Computed values

HSE gives As4Se3S3 (Pmc21) a calculated band gap of 1.24 eV. When As4Se3S3 (amorphous) is measured, the optical gap is 2.0 eV.

r²SCAN+rVV10 gives Y$_{10}$Ga$_3$Si$_3$ (#189) a calculated band gap of 0.00 eV.